Relaxed structures from a DFT study of the reaction O-H* + Si(OMe)4 + H2O → O-Si(OMe)3* + MeOH + H2O (first ligand exchange) on α-cristobalite SiO2(101) with 4.9 single silanols per nm²

They can include metastable forms, forms that only their symmetry keeps from distorting, and reference structures, such as a clean host or a free molecule. Many lattices were held, and may come from another functional. Learned potentials proposed many of the starting structures, and made any amorphous part.

A slab (4 C, 30 H, 69 O and 33 Si atoms), relaxed in r2SCAN+rVV10 with the first 40 atoms held:
136
Lattice="12.8567 0 0 -2.0524 12.6918 0 0 0 27.5" pbc="T T F"
H 7.08 2.814 6
H 3.353 5.987 6
H -0.375 9.16 6
H 8.755 12.333 6
H 1.73 0.184 6.474
H 10.859 3.357 6.474
H 7.132 6.53 6.474
H 3.405 9.703 6.474
O 5.86 1.102 7.332
O 2.133 4.275 7.332
O 11.262 7.448 7.332
O 7.535 10.621 7.332
Si 6.589 2.542 7.355
Si 2.862 5.715 7.355
Si -0.866 8.888 7.355
Si 8.264 12.061 7.355
Si 2.254 0.295 7.843
O 9.267 0.518 7.773
Si 11.383 3.467 7.843
O 5.539 3.691 7.773
Si 7.656 6.64 7.843
O 1.812 6.864 7.773
Si 3.929 9.813 7.843
O 10.941 10.037 7.773
O 0 2.816 7.898
O 9.129 5.989 7.898
O 5.402 9.162 7.898
O 1.675 12.335 7.898
Si 5.232 0.017 8.345
O 2.383 1.84 8.29
Si 1.505 3.19 8.345
O 11.512 5.013 8.29
Si 10.634 6.363 8.345
O 7.785 8.186 8.29
Si 6.907 9.536 8.345
O 4.058 11.358 8.29
O 7.806 2.577 8.414
O 4.078 5.75 8.414
O 0.351 8.923 8.414
O 9.481 12.096 8.414
Si 9.109 1.722 8.85
Si 10.776 11.238 8.845
O 10.409 2.68 8.864
Si 5.379 4.892 8.855
O 6.68 5.85 8.865
Si 1.644 8.064 8.854
O 2.956 9.012 8.868
O -0.773 12.188 8.868
O 5.256 0.639 9.837
O 1.562 3.833 9.822
O 10.668 7.021 9.818
O 6.93 10.114 9.851
O 1.39 7.499 10.345
O 10.518 10.663 10.33
O 8.953 1.156 10.355
O 5.209 4.315 10.356
O 0.16 2.111 11.205
O 9.218 5.342 11.204
Si 4.648 0.369 11.309
Si 0.916 3.541 11.265
Si 10.021 6.745 11.262
Si 6.318 9.94 11.33
O 1.876 11.613 11.301
O 5.509 8.549 11.46
O -0.135 4.717 11.613
O 5.359 11.2 11.621
O 3.604 1.551 11.67
O 9.002 7.937 11.65
Si -1.731 10.834 11.819
Si 9.472 1.386 11.872
Si 5.694 4.521 11.889
O 3.402 6.981 11.939
Si 1.935 7.642 11.863
O -0.269 10.173 11.866
O 10.937 0.753 12.113
O 7.175 3.916 12.132
O 9.594 2.955 12.242
O -1.595 12.388 12.235
Si 12.497 1.081 12.35
O 5.788 6.079 12.294
O 2.072 9.183 12.328
O 5.831 0.445 12.413
O 2.066 3.553 12.401
Si 8.72 4.308 12.353
O 11.188 6.729 12.382
Si 4.878 7.415 12.438
O 7.528 9.979 12.416
Si 1.223 10.564 12.36
Si -0.359 5.851 12.746
Si 3.392 2.705 12.79
O 4.671 3.699 12.839
O 0.92 6.831 12.841
Si 8.839 9.1 12.759
O 10.129 10.061 12.838
Si 5.121 12.312 12.778
O 8.426 0.648 12.851
O -0.117 1.762 13.815
O 8.945 5.01 13.814
O 1.13 11.231 13.817
O 4.763 7.892 13.97
H 0.792 1.703 14.147
H 9.863 4.996 14.127
O 3.061 2.078 14.249
O -0.728 5.131 14.166
O 8.591 8.426 14.237
O 4.888 11.633 14.217
H -0.388 4.236 14.29
H 8.639 7.461 14.275
H 5.367 8.514 14.413
H 1.802 11.114 14.521
H 5.552 11.008 14.565
H 3.69 1.467 14.672
H 5.915 2.359 14.679
H 7.272 9.27 15.157
O 6.386 9.652 15.328
H 7.154 1.311 15.399
C 6.176 1.772 15.561
O 5.169 0.765 15.742
H 3.415 9.031 16.038
O 2.613 10.941 15.989
H 1.646 9.145 16.169
H 6.296 9.842 16.268
H 6.213 2.436 16.431
C 2.59 9.597 16.478
Si 3.344 12.184 16.739
O 4.885 11.8 17.097
H 2.658 9.577 17.57
H 8.129 0.695 17.718
H 3.22 1.184 17.728
H 0.604 12.198 17.925
C 5.653 12.455 18.106
O 2.652 12.483 18.185
C 3.363 0.257 18.294
H 6.473 11.793 18.391
H 5.044 12.671 18.988
H 3.158 0.448 19.348

A slab (4 C, 30 H, 69 O and 33 Si atoms), relaxed in r2SCAN+rVV10 with the first 40 atoms held:
136
Lattice="12.8567 0 0 -2.0524 12.6918 0 0 0 27.5" pbc="T T F"
H 7.08 2.814 6
H 3.353 5.987 6
H -0.375 9.16 6
H 8.755 12.333 6
H 1.73 0.184 6.474
H 10.859 3.357 6.474
H 7.132 6.53 6.474
H 3.405 9.703 6.474
O 5.86 1.102 7.332
O 2.133 4.275 7.332
O 11.262 7.448 7.332
O 7.535 10.621 7.332
Si 6.589 2.542 7.355
Si 2.862 5.715 7.355
Si -0.866 8.888 7.355
Si 8.264 12.061 7.355
Si 2.254 0.295 7.843
O 9.267 0.518 7.773
Si 11.383 3.467 7.843
O 5.539 3.691 7.773
Si 7.656 6.64 7.843
O 1.812 6.864 7.773
Si 3.929 9.813 7.843
O 10.941 10.037 7.773
O 0 2.816 7.898
O 9.129 5.989 7.898
O 5.402 9.162 7.898
O 1.675 12.335 7.898
Si 5.232 0.017 8.345
O 2.383 1.84 8.29
Si 1.505 3.19 8.345
O 11.512 5.013 8.29
Si 10.634 6.363 8.345
O 7.785 8.186 8.29
Si 6.907 9.536 8.345
O 4.058 11.358 8.29
O 7.806 2.577 8.414
O 4.078 5.75 8.414
O 0.351 8.923 8.414
O 9.481 12.096 8.414
Si 10.78 11.239 8.847
Si 9.108 1.722 8.851
O 10.409 2.679 8.863
Si 5.377 4.89 8.856
O 6.679 5.849 8.866
Si 1.644 8.065 8.853
O 2.958 9.009 8.868
O -0.772 12.191 8.867
O 5.299 0.654 9.822
O 1.562 3.836 9.82
O 10.686 7.015 9.818
O 6.872 10.109 9.865
O 1.368 7.512 10.344
O 10.554 10.67 10.341
O 8.947 1.149 10.351
O 5.198 4.3 10.351
O 0.156 2.106 11.191
O 9.221 5.336 11.19
O 1.906 11.567 11.192
Si 4.669 0.328 11.268
Si 0.923 3.531 11.263
Si 10.037 6.73 11.258
Si 6.321 9.926 11.374
O 5.556 8.512 11.538
O 3.588 1.488 11.607
O -0.121 4.707 11.628
O 9.027 7.933 11.633
Si -1.704 10.849 11.835
O 5.357 11.145 11.79
Si 9.464 1.379 11.87
Si 5.684 4.47 11.888
O 3.402 6.968 11.875
Si 1.938 7.638 11.855
O -0.236 10.209 11.926
O 10.931 0.742 12.101
O 7.179 3.886 12.098
O 9.605 2.952 12.228
Si 12.483 1.09 12.343
Si 8.717 4.295 12.332
O 5.765 6.021 12.317
O 2.091 9.177 12.333
Si 1.285 10.581 12.329
O -1.592 12.403 12.258
O 5.808 0.384 12.403
O 2.086 3.52 12.387
O 11.195 6.711 12.385
O 7.579 9.981 12.408
Si 4.861 7.36 12.452
Si 3.393 2.627 12.74
Si 8.881 9.09 12.743
O 4.672 3.616 12.823
Si -0.346 5.844 12.757
O 0.93 6.83 12.839
O 10.168 10.05 12.843
O 8.422 0.659 12.855
Si 5.112 12.332 12.887
O 1.319 11.353 13.748
O -0.147 1.796 13.801
O 8.921 5.004 13.794
O 4.655 7.778 13.99
H 0.765 1.758 14.129
H 9.83 4.976 14.131
H 3.313 0.962 14.201
O 3.06 1.897 14.165
O -0.708 5.129 14.179
O 8.623 8.411 14.218
H -0.394 4.223 14.292
H 8.654 7.446 14.259
O 4.984 11.647 14.344
H 2.074 11.265 14.387
H 5.283 8.309 14.508
H 6.021 10.167 14.505
H 7.182 3.039 14.817
H 7.238 9.219 14.92
O 6.45 1.149 15.021
O 6.36 9.561 15.203
C 6.531 2.481 15.494
H 5.542 2.949 15.49
O 3.023 11.396 15.722
Si 4.37 12.394 15.815
H 6.153 10.766 16.095
H 6.951 2.525 16.504
H 1.946 9.901 16.602
O 5.823 11.598 16.584
H 4.364 1.246 16.831
C 2.198 10.947 16.792
H 1.273 11.531 16.832
O 6.154 0.3 17.384
C 5.015 1.073 17.699
H 2.714 11.029 17.75
H 7.105 10.944 18.038
C 6.179 11.517 17.986
H 5.318 2.051 18.086
H 6.323 12.526 18.356
H 4.424 0.569 18.472
H 5.385 11.027 18.546

A slab (4 C, 30 H, 69 O and 33 Si atoms), relaxed in r2SCAN+rVV10 with the first 40 atoms held:
136
Lattice="12.8567 0 0 -2.0524 12.6918 0 0 0 27.5" pbc="T T F"
H 7.08 2.814 6
H 3.353 5.987 6
H -0.375 9.16 6
H 8.755 12.333 6
H 1.73 0.184 6.474
H 10.859 3.357 6.474
H 7.132 6.53 6.474
H 3.405 9.703 6.474
O 5.86 1.102 7.332
O 2.133 4.275 7.332
O 11.262 7.448 7.332
O 7.535 10.621 7.332
Si 6.589 2.542 7.355
Si 2.862 5.715 7.355
Si -0.866 8.888 7.355
Si 8.264 12.061 7.355
Si 2.254 0.295 7.843
O 9.267 0.518 7.773
Si 11.383 3.467 7.843
O 5.539 3.691 7.773
Si 7.656 6.64 7.843
O 1.812 6.864 7.773
Si 3.929 9.813 7.843
O 10.941 10.037 7.773
O 0 2.816 7.898
O 9.129 5.989 7.898
O 5.402 9.162 7.898
O 1.675 12.335 7.898
Si 5.232 0.017 8.345
O 2.383 1.84 8.29
Si 1.505 3.19 8.345
O 11.512 5.013 8.29
Si 10.634 6.363 8.345
O 7.785 8.186 8.29
Si 6.907 9.536 8.345
O 4.058 11.358 8.29
O 7.806 2.577 8.414
O 4.078 5.75 8.414
O 0.351 8.923 8.414
O 9.481 12.096 8.414
Si 9.11 1.722 8.849
Si 10.776 11.238 8.844
O 10.41 2.679 8.866
Si 5.379 4.893 8.855
O 6.681 5.85 8.866
Si 1.644 8.064 8.854
O 2.956 9.012 8.868
O -0.772 12.187 8.869
O 5.262 0.636 9.837
O 1.558 3.831 9.824
O 10.692 7.008 9.819
O 6.909 10.13 9.856
O 1.389 7.5 10.344
O 10.51 10.657 10.324
O 8.951 1.151 10.354
O 5.211 4.31 10.354
O 0.189 2.081 11.206
O 9.256 5.298 11.19
Si 4.657 0.345 11.305
Si 0.928 3.52 11.271
Si 10.047 6.708 11.257
Si 6.344 9.88 11.348
O 1.906 11.581 11.295
O 5.559 8.475 11.404
O -0.133 4.68 11.64
O 9.015 7.892 11.626
O 3.611 1.514 11.685
O -0.254 10.148 11.816
Si -1.719 10.807 11.806
O 5.351 11.088 11.761
Si 9.496 1.362 11.865
Si 5.707 4.493 11.886
O 3.418 6.966 11.908
Si 1.948 7.622 11.859
O 10.959 0.726 12.085
O 7.193 3.887 12.105
O -1.579 12.355 12.238
Si 12.518 1.051 12.346
O 9.605 2.923 12.265
Si 8.736 4.281 12.344
O 5.798 6.042 12.319
O 2.079 9.161 12.344
Si 1.224 10.539 12.346
O 5.859 0.414 12.394
O 2.089 3.538 12.395
O 11.204 6.704 12.384
Si 4.895 7.386 12.418
O 7.561 9.915 12.423
O 8.46 0.602 12.845
Si 3.404 2.682 12.795
O 4.695 3.658 12.831
Si -0.344 5.828 12.762
O 0.943 6.801 12.834
Si 8.881 9.039 12.752
O 10.161 10.012 12.824
Si 5.142 12.298 12.803
O -0.116 1.729 13.812
O 8.941 5.002 13.799
O 1.097 11.23 13.789
O 4.758 7.929 13.918
H 9.847 4.969 14.142
H 0.778 1.645 14.177
O -0.718 5.136 14.191
H 8.695 7.369 14.235
O 8.674 8.337 14.218
O 3.07 2.064 14.255
O 4.955 11.719 14.312
H 6.566 2.181 14.389
H -0.345 4.262 14.357
H 5.43 8.442 14.421
H 1.722 11.107 14.534
H 3.716 1.461 14.664
H 7.326 9.078 15.106
H 6.342 10.294 15.124
C 6.158 2.051 15.395
H 3.238 9.062 15.383
O 6.446 9.377 15.417
O 5.37 0.846 15.465
H 5.498 2.889 15.618
Si 4.061 12.092 15.623
O 2.818 11.062 15.817
H 6.973 2.022 16.123
C 2.969 9.686 16.238
H 2.006 9.37 16.638
O 5.122 12.051 16.84
H 3.733 9.605 17.015
H 6.052 9.186 17.22
O 5.83 9.146 18.166
C 4.721 12.248 18.201
H 5.846 0.135 18.267
H 7.231 10.654 18.546
H 7.568 0.106 18.709
H 4.589 11.276 18.68
H 7.828 8.991 18.771
C 6.951 9.643 18.875
H 6.683 9.687 19.932

A slab (4 C, 30 H, 69 O and 33 Si atoms), relaxed in r2SCAN+rVV10 with the first 40 atoms held:
136
Lattice="12.8567 0 0 -2.0524 12.6918 0 0 0 27.5" pbc="T T F"
H 7.08 2.814 6
H 3.353 5.987 6
H -0.375 9.16 6
H 8.755 12.333 6
H 1.73 0.184 6.474
H 10.859 3.357 6.474
H 7.132 6.53 6.474
H 3.405 9.703 6.474
O 5.86 1.102 7.332
O 2.133 4.275 7.332
O 11.262 7.448 7.332
O 7.535 10.621 7.332
Si 6.589 2.542 7.355
Si 2.862 5.715 7.355
Si -0.866 8.888 7.355
Si 8.264 12.061 7.355
Si 2.254 0.295 7.843
O 9.267 0.518 7.773
Si 11.383 3.467 7.843
O 5.539 3.691 7.773
Si 7.656 6.64 7.843
O 1.812 6.864 7.773
Si 3.929 9.813 7.843
O 10.941 10.037 7.773
O 0 2.816 7.898
O 9.129 5.989 7.898
O 5.402 9.162 7.898
O 1.675 12.335 7.898
Si 5.232 0.017 8.345
O 2.383 1.84 8.29
Si 1.505 3.19 8.345
O 11.512 5.013 8.29
Si 10.634 6.363 8.345
O 7.785 8.186 8.29
Si 6.907 9.536 8.345
O 4.058 11.358 8.29
O 7.806 2.577 8.414
O 4.078 5.75 8.414
O 0.351 8.923 8.414
O 9.481 12.096 8.414
Si 9.103 1.719 8.845
Si 10.777 11.241 8.847
O 10.409 2.671 8.866
Si 5.379 4.893 8.854
O 6.682 5.849 8.865
Si 1.649 8.064 8.854
O 2.954 9.018 8.868
O -0.77 12.188 8.869
O 5.242 0.628 9.844
O 1.576 3.827 9.825
O 10.661 7.001 9.828
O 6.952 10.163 9.828
O 8.878 1.124 10.326
O 1.434 7.487 10.349
O 10.543 10.683 10.344
O 5.198 4.327 10.357
O 0.176 2.106 11.201
Si 4.668 0.376 11.331
Si 0.938 3.534 11.272
O 9.283 5.295 11.259
Si 10.039 6.723 11.289
O 5.506 8.496 11.256
Si 6.312 9.901 11.28
O 1.866 11.632 11.358
O -0.11 4.714 11.613
O 5.311 11.11 11.637
O 3.628 1.555 11.71
O 9.009 7.908 11.666
Si 9.448 1.308 11.826
O 10.921 0.651 11.939
Si 5.721 4.515 11.881
Si 1.961 7.639 11.873
Si 11.092 10.845 11.854
O 3.441 7.018 12.019
O -0.299 10.178 11.962
O 7.192 3.881 12.07
O 9.588 2.866 12.22
Si 12.436 1.085 12.303
O 5.829 6.074 12.298
O 2.069 9.191 12.316
O -1.624 12.394 12.31
O 5.87 0.42 12.411
O 2.083 3.537 12.412
Si 8.737 4.235 12.364
O 11.228 6.736 12.388
Si 4.966 7.437 12.363
O 7.484 9.896 12.395
Si 1.216 10.562 12.378
O 8.465 0.527 12.838
Si 3.428 2.727 12.816
O 4.695 3.725 12.847
Si -0.332 5.841 12.754
O 0.947 6.831 12.845
Si 8.812 9.06 12.787
O 10.084 10.058 12.844
Si 5.127 12.229 12.794
O -0.297 1.87 13.724
O 8.888 4.853 13.856
O 5.177 8.052 13.853
O 1.25 11.192 13.876
H 4.949 8.977 14.019
H -0.394 4.19 14.243
H 9.787 5.009 14.175
O -0.668 5.115 14.173
O 4.942 11.476 14.209
H 8.355 11.929 14.222
O 3.302 2.12 14.321
O 8.674 8.451 14.285
H 7.912 7.884 14.446
H 0.449 11.051 14.439
H 12.306 1.317 14.491
H 2.483 1.665 14.57
H -0.713 8.865 14.654
H 4.287 11.917 14.814
H 2.317 12.1 14.929
H 4.792 0.84 15.201
C 8.669 11.822 15.261
O -0.883 10.781 15.368
C -1.131 9.369 15.527
H 8.801 10.761 15.484
O 2.929 12.625 15.486
O 9.891 12.561 15.452
H 10.657 9.16 15.567
H 7.897 12.243 15.909
O 1.414 0.588 16.151
Si -1.625 11.987 16.178
H -0.641 9.014 16.435
H 2.736 1.867 17.05
H 3.183 0.155 17.176
C 2.35 0.86 17.209
O 10.909 11.403 17.654
H 1.856 0.809 18.183
H 8.966 11.882 18.225
H 12.243 0.409 18.649
C 9.997 12.027 18.558
H 10.124 11.558 19.535

A slab (4 C, 30 H, 69 O and 33 Si atoms), relaxed in r2SCAN+rVV10 with the first 40 atoms held:
136
Lattice="12.8567 0 0 -2.0524 12.6918 0 0 0 27.5" pbc="T T F"
H 7.08 2.814 6
H 3.353 5.987 6
H -0.375 9.16 6
H 8.755 12.333 6
H 1.73 0.184 6.474
H 10.859 3.357 6.474
H 7.132 6.53 6.474
H 3.405 9.703 6.474
O 5.86 1.102 7.332
O 2.133 4.275 7.332
O 11.262 7.448 7.332
O 7.535 10.621 7.332
Si 6.589 2.542 7.355
Si 2.862 5.715 7.355
Si -0.866 8.888 7.355
Si 8.264 12.061 7.355
Si 2.254 0.295 7.843
O 9.267 0.518 7.773
Si 11.383 3.467 7.843
O 5.539 3.691 7.773
Si 7.656 6.64 7.843
O 1.812 6.864 7.773
Si 3.929 9.813 7.843
O 10.941 10.037 7.773
O 0 2.816 7.898
O 9.129 5.989 7.898
O 5.402 9.162 7.898
O 1.675 12.335 7.898
Si 5.232 0.017 8.345
O 2.383 1.84 8.29
Si 1.505 3.19 8.345
O 11.512 5.013 8.29
Si 10.634 6.363 8.345
O 7.785 8.186 8.29
Si 6.907 9.536 8.345
O 4.058 11.358 8.29
O 7.806 2.577 8.414
O 4.078 5.75 8.414
O 0.351 8.923 8.414
O 9.481 12.096 8.414
Si 9.109 1.721 8.846
Si 10.779 11.241 8.84
O 10.408 2.679 8.864
Si 5.376 4.892 8.859
O 6.681 5.846 8.866
Si 1.644 8.065 8.85
O 2.957 9.011 8.869
O -0.772 12.192 8.866
O 5.299 0.633 9.836
O 1.555 3.843 9.818
O 10.668 6.99 9.829
O 6.92 10.118 9.859
O 8.95 1.128 10.34
O 1.373 7.501 10.338
O 10.541 10.668 10.324
O 5.179 4.336 10.367
O 0.129 2.14 11.197
O 1.846 11.608 11.235
Si 4.66 0.34 11.287
Si 0.905 3.56 11.26
O 9.198 5.366 11.279
Si 10.019 6.761 11.283
Si 6.319 9.881 11.34
O 5.526 8.469 11.372
O 3.616 1.531 11.616
O -0.129 4.741 11.625
O 9.04 7.997 11.613
O 5.328 11.105 11.703
Si -1.726 10.865 11.813
Si 9.466 1.368 11.854
Si 5.667 4.488 11.907
O 3.386 6.986 11.919
Si 1.918 7.649 11.853
O -0.271 10.189 11.912
O 10.932 0.738 12.112
O 7.149 3.878 12.095
O 9.571 2.938 12.206
O -1.568 12.426 12.204
Si 12.487 1.097 12.337
O 2.074 9.191 12.314
Si 1.237 10.582 12.341
O 5.809 0.362 12.43
O 2.069 3.544 12.383
Si 8.685 4.282 12.373
O 5.752 6.038 12.373
O 11.191 6.743 12.396
Si 4.869 7.396 12.396
O 7.492 9.891 12.463
O 8.43 0.604 12.828
Si 3.374 2.658 12.752
Si -0.361 5.868 12.766
O 0.92 6.852 12.849
Si 8.874 9.102 12.787
O 10.109 10.14 12.825
Si 5.122 12.275 12.808
O 4.646 3.653 12.851
O -0.142 1.765 13.81
O 1.308 11.289 13.792
O 8.82 4.882 13.877
O 4.749 8.017 13.891
H 0.776 1.75 14.126
H 3.302 1.002 14.249
O 3.008 1.92 14.161
H 9.712 5.106 14.174
O -0.701 5.152 14.189
H -0.41 4.239 14.297
O 8.872 8.434 14.255
O 4.953 11.68 14.31
H 5.516 8.046 14.495
H 1.857 10.785 14.46
H 8.054 8.061 14.625
H 5.746 11.295 14.748
H 8.01 12.094 14.668
H 3.277 9.189 14.888
H 3.719 10.634 15.032
O 3.016 10.017 15.32
H 9.058 10.786 15.258
C 8.194 11.407 15.496
H 6.525 5.943 15.629
O 7.013 10.591 15.649
O 6.712 7.982 15.789
C 6.445 6.702 16.408
H 8.376 11.975 16.411
Si 6.852 9.356 16.705
H 5.44 6.704 16.835
H 9.364 7.855 16.81
H 10.035 9.481 17.019
H 7.182 6.502 17.189
H 5.13 11.552 17.373
C 9.398 8.72 17.477
O 5.466 9.496 17.501
O 8.092 9.241 17.728
H 3.804 10.561 18.01
C 4.885 10.694 18.009
H 9.824 8.424 18.437
H 5.24 10.881 19.026

A slab (4 C, 30 H, 69 O and 33 Si atoms), relaxed in r2SCAN+rVV10 with the first 40 atoms held:
136
Lattice="12.8567 0 0 -2.0524 12.6918 0 0 0 27.5" pbc="T T F"
H 7.08 2.814 6
H 3.353 5.987 6
H -0.375 9.16 6
H 8.755 12.333 6
H 1.73 0.184 6.474
H 10.859 3.357 6.474
H 7.132 6.53 6.474
H 3.405 9.703 6.474
O 5.86 1.102 7.332
O 2.133 4.275 7.332
O 11.262 7.448 7.332
O 7.535 10.621 7.332
Si 6.589 2.542 7.355
Si 2.862 5.715 7.355
Si -0.866 8.888 7.355
Si 8.264 12.061 7.355
Si 2.254 0.295 7.843
O 9.267 0.518 7.773
Si 11.383 3.467 7.843
O 5.539 3.691 7.773
Si 7.656 6.64 7.843
O 1.812 6.864 7.773
Si 3.929 9.813 7.843
O 10.941 10.037 7.773
O 0 2.816 7.898
O 9.129 5.989 7.898
O 5.402 9.162 7.898
O 1.675 12.335 7.898
Si 5.232 0.017 8.345
O 2.383 1.84 8.29
Si 1.505 3.19 8.345
O 11.512 5.013 8.29
Si 10.634 6.363 8.345
O 7.785 8.186 8.29
Si 6.907 9.536 8.345
O 4.058 11.358 8.29
O 7.806 2.577 8.414
O 4.078 5.75 8.414
O 0.351 8.923 8.414
O 9.481 12.096 8.414
Si 9.11 1.72 8.85
Si 5.38 4.892 8.846
O 10.408 2.68 8.862
O 6.678 5.852 8.864
Si 1.65 8.064 8.851
O 2.952 9.022 8.868
Si 10.775 11.238 8.851
O -0.771 12.186 8.868
O 1.541 3.844 9.817
O 10.678 7.022 9.815
O 6.89 10.187 9.826
O 5.238 0.602 9.852
O 8.951 1.147 10.349
O 5.211 4.286 10.334
O 1.46 7.467 10.341
O 10.528 10.671 10.343
O 0.143 2.137 11.228
O 9.183 5.387 11.208
Si 4.624 0.451 11.337
Si 0.883 3.578 11.259
Si 9.997 6.786 11.25
O 5.429 8.608 11.314
Si 6.254 10.006 11.298
O 1.738 11.756 11.452
O 3.637 1.704 11.606
O -0.167 4.762 11.588
O 8.992 8 11.581
O 5.284 11.236 11.676
Si 9.454 1.407 11.868
Si 5.706 4.555 11.85
Si 1.935 7.671 11.874
Si 11.062 10.843 11.861
O -0.331 10.18 11.979
O 10.916 0.773 12.128
O 7.168 3.929 12.135
O 5.841 6.138 12.131
O 3.412 7.063 12.119
O 9.596 2.985 12.19
Si 8.717 4.327 12.346
O 2.045 9.238 12.251
O -1.631 12.402 12.265
O 5.795 0.49 12.446
Si 12.471 1.106 12.371
O 2.036 3.63 12.389
O 11.153 6.768 12.384
Si 4.954 7.466 12.356
O 7.453 9.987 12.383
Si 1.169 10.589 12.413
Si -0.39 5.889 12.732
Si 8.749 9.102 12.745
O 8.39 0.71 12.847
Si 3.387 2.817 12.762
O 4.645 3.841 12.838
O 0.889 6.877 12.825
Si 5.095 12.363 12.846
O 10.037 10.077 12.855
O -0.14 1.795 13.832
O 8.944 4.995 13.819
O 5.142 7.989 13.891
O 1.241 10.949 13.991
H 9.857 4.966 14.145
O -0.748 5.164 14.149
O 8.378 8.352 14.144
H 0.766 1.747 14.171
O 3.099 2.13 14.195
H 6.05 8.168 14.18
H -0.383 4.282 14.292
H 8.728 7.463 14.278
O 5.03 11.774 14.328
H 1.425 11.791 14.432
H 6.427 2.816 14.537
H 4.417 11.05 14.632
H 3.898 1.926 14.745
H 3.904 9.051 14.779
H 2.635 9.97 14.826
O 3.51 9.822 15.224
H 7.304 1.595 15.487
C 6.473 2.304 15.497
O 5.234 1.6 15.672
H 6.618 3.037 16.295
O 1.865 12.255 16.33
H 0.455 10.783 16.532
H 5.668 12.158 16.781
Si 4.845 0.731 17.007
H 3.081 3.142 16.967
H 2.094 1.678 17.185
H 4.428 10.969 17.213
C 1.185 11.3 17.155
H 1.896 10.569 17.549
C 4.963 11.856 17.558
C 2.827 2.338 17.665
O 6.108 0.226 17.859
H 0.672 11.796 17.985
O 3.989 1.617 18.062
H 5.504 11.624 18.476
H 2.381 2.77 18.561

A slab (4 C, 30 H, 69 O and 33 Si atoms), relaxed in r2SCAN+rVV10 with the first 40 atoms held:
136
Lattice="12.8567 0 0 -2.0524 12.6918 0 0 0 27.5" pbc="T T F"
H 7.08 2.814 6
H 3.353 5.987 6
H -0.375 9.16 6
H 8.755 12.333 6
H 1.73 0.184 6.474
H 10.859 3.357 6.474
H 7.132 6.53 6.474
H 3.405 9.703 6.474
O 5.86 1.102 7.332
O 2.133 4.275 7.332
O 11.262 7.448 7.332
O 7.535 10.621 7.332
Si 6.589 2.542 7.355
Si 2.862 5.715 7.355
Si -0.866 8.888 7.355
Si 8.264 12.061 7.355
Si 2.254 0.294 7.843
O 9.266 0.518 7.774
Si 11.383 3.467 7.843
O 5.539 3.691 7.774
Si 7.656 6.64 7.843
O 1.812 6.864 7.774
Si 3.929 9.813 7.843
O 10.942 10.037 7.774
O 0 2.816 7.898
O 9.129 5.989 7.898
O 5.402 9.162 7.898
O 1.675 12.335 7.898
Si 5.232 0.017 8.345
O 2.383 1.84 8.29
Si 1.505 3.19 8.345
O 11.512 5.013 8.29
Si 10.634 6.363 8.345
O 7.785 8.186 8.29
Si 6.907 9.536 8.345
O 4.058 11.358 8.29
O 7.806 2.577 8.414
O 4.078 5.75 8.414
O 0.351 8.923 8.414
O 9.48 12.096 8.414
Si 9.105 1.722 8.844
Si 10.776 11.24 8.849
O 10.411 2.673 8.866
Si 5.379 4.892 8.851
O 6.68 5.851 8.865
Si 1.648 8.063 8.851
O 2.953 9.017 8.87
O -0.771 12.186 8.87
O 1.565 3.828 9.823
O 10.703 7.015 9.816
O 6.912 10.158 9.839
O 5.239 0.611 9.853
O 8.891 1.15 10.333
O 5.21 4.301 10.344
O 1.435 7.462 10.337
O 10.527 10.684 10.346
O 0.22 2.075 11.225
O 9.288 5.272 11.161
Si 10.045 6.699 11.246
Si 4.667 0.371 11.35
Si 0.952 3.521 11.277
O 5.482 8.506 11.29
Si 6.286 9.915 11.307
O 1.831 11.638 11.363
O -0.122 4.683 11.621
O 8.99 7.867 11.598
O 3.64 1.564 11.725
O 5.311 11.123 11.718
Si 9.464 1.337 11.832
O 10.933 0.674 11.945
Si 5.734 4.503 11.864
Si 1.945 7.621 11.863
Si 11.066 10.813 11.864
O 3.42 6.992 12.045
O -0.32 10.154 11.955
O 7.215 3.892 12.071
O 9.623 2.897 12.238
O 5.851 6.076 12.229
Si 12.451 1.071 12.329
Si 8.761 4.258 12.318
O 2.061 9.177 12.279
O 5.856 0.39 12.438
O 2.112 3.571 12.394
O 11.197 6.703 12.383
Si 4.947 7.405 12.351
O 7.48 9.868 12.403
Si 1.196 10.544 12.361
O -1.657 12.35 12.359
Si -0.35 5.82 12.748
Si 8.785 8.987 12.744
O 8.465 0.594 12.84
Si 3.441 2.74 12.831
O 4.713 3.738 12.843
O 0.917 6.825 12.833
O 10.061 9.983 12.83
Si 5.147 12.274 12.868
O -0.268 1.857 13.745
O 8.971 4.991 13.767
O 5.02 8.004 13.87
O 1.265 11.096 13.889
H 9.876 4.949 14.114
O -0.699 5.107 14.173
H 8.663 7.304 14.203
H 5.894 8.231 14.211
O 8.52 8.261 14.18
O 3.29 2.186 14.336
H -0.374 4.201 14.274
H 0.441 10.993 14.421
O 5.126 11.709 14.361
H 12.419 1.306 14.541
H 2.502 1.691 14.598
H 8.946 11.318 14.634
H -0.783 8.764 14.739
H 4.453 11.061 14.703
H 3.729 9.143 14.79
H 2.591 10.207 14.798
H 10.138 0.086 15.171
O 3.407 9.932 15.255
O -0.95 10.722 15.314
C 8.836 12.038 15.447
H 10.538 9.16 15.535
C -1.242 9.331 15.551
O 12.136 0.038 15.667
H 1.698 12.601 15.973
O 1.747 0.458 16.108
Si -1.43 11.987 16.225
H 8.52 11.524 16.358
H -0.821 9.021 16.508
C 3.046 0.289 16.715
H 3.381 1.268 17.054
H 0.94 12.293 17.564
O -1.656 11.393 17.715
H 9.753 12.681 18.494
C 10.68 12.179 18.786
H 0.604 0.242 19.101
H 10.477 11.51 19.622
